Computed values

With r2SCAN+rVV10, we obtain for the reaction O-Mn(EtCp)* + N2H4 → O-Mn(NHNH2)* + EtCpH (co-reactant's ligand exchange; following O-H* + Mn(EtCp)2 → O-Mn(EtCp)* + EtCpH; the grafted Mn is bonded to one O and one OH of the surface) on α-cristobalite SiO2(101) terminated by 4.9 non-geminal single silanol groups per nm² (surface cell area 1.63 nm²) a change in activation energy on including ZPE, with the adsorbed state as the initial state of -0.16 eV, a zero-point energy correction to the transition-state energy relative to the separated reactants of -0.07 eV, a ΔZPE_ads before reaction of 0.09 eV and a zero-point correction to ΔE_rxn, from the separated reactants to the separated products of 0.01 eV.

Calculations on the reaction GeCl2(g) + H* → GeHCl2* (insertion in a surface bond) at a surface Ge atom on H-terminated Ge(001)-(2×1) (surface cell area 2.56 nm²) with r2SCAN+rVV10 yield a change in activation energy on including ZPE, with the adsorbed state as the initial state of -0.02 eV, a zero-point energy correction to the transition-state energy relative to the separated reactants of -0.01 eV, a ΔZPE_ads before reaction of 0.01 eV and a zero-point vibrational contribution to the energy of reaction, with the separated reactants as the zero of energy and the product as the final state of 0.05 eV.